First-principles data

| compound | system | functional | remark | V$_{rel}$ [Å³] |
|---|---|---|---|---|
| platinum (Pt) | aluminum–vacancy pair, lowest-energy structure on the migration pathway | PBEsol | this method missed its lab check | -8.4 |